DFT (r2SCAN) predicts that θ-Al2O3 (C2/m) has a heat of formation of -3.35 eV atom⁻¹. Experiment gives Al2O3 (α, R-3c) a formation enthalpy of -1675.7 kJ/mol, or -3.4735 eV/atom.
MACE-MPA-0+D3(BJ) (machine-learned potential) predicts that Ga3As2Sb (Cc, no. 9) has a heat of formation of -0.23 eV atom⁻¹.
DFT (PBE) gives W6NbTaSi6Ge2 (Fmm2, no. 42) (remark: doubtful: it includes the strain energy of another functional's geometry) a heat of formation of 0.09 eV atom⁻¹.
PET-OMat-S (machine-learned potential) predicts that Ge2Sn4S3Se3 (P2/m, no. 10) has a heat of formation of -0.33 eV atom⁻¹.
DFT (PBEsol) gives Zn2Mg3O5 (C2/m, no. 12) a heat of formation of -2.21 eV atom⁻¹.
DFT (PBE) predicts that CoPtOSe (R3m, no. 160) (remark: doubtful: it includes the strain energy of another functional's geometry) has a heat of formation of -0.18 eV atom⁻¹.
DFT (PBEsol) gives CuPt-ordered InGaP2 (R3m) a heat of formation of -0.15 eV atom⁻¹.
PET-MAD-S 1.6 (machine-learned potential) predicts that SnSi5 (P3m1) has a heat of formation of 0.11 eV atom⁻¹.
PBE+D3(BJ) predicts that Cd2Br3Cl (Fmm2, no. 42) has a heat of formation of -1.04 eV atom⁻¹.
PET-OMat-S (machine-learned potential) predicts that In8Mg4SbAs3 (Cm, no. 8) has a heat of formation of -0.11 eV atom⁻¹.
DFT (PBE) predicts that NbTiCa2O6 (P4/mmm, no. 123) has a heat of formation of -2.96 eV atom⁻¹.
r2SCAN+SOC gives NaTh3 (Pm-3m) a heat of formation of 0.41 eV atom⁻¹.